Computed values

* RhBaO6I (11-20) surface (space group P312), d_slab = 5.2 Å: r2SCAN surface energy σ 0.77 J m⁻²
* ZnHg3Se4 (100) surface (space group I-42m), d_slab = 6.0 Å: LDA (remark: doubtful: it includes the strain energy of another functional's geometry) surface energy σ 0.83 J m⁻²
* SnTiSb (010) surface (space group Fddd), d_slab = 12.1 Å: HSE06 (remark: doubtful: it includes the strain energy of another functional's geometry) surface energy σ 1.03 J m⁻²
* Sc3AsS2 (10-10) surface (space group P-3m1), d_slab = 12.9 Å: LDA (remark: doubtful: it includes the strain energy of another functional's geometry) surface energy σ 1.54 J m⁻²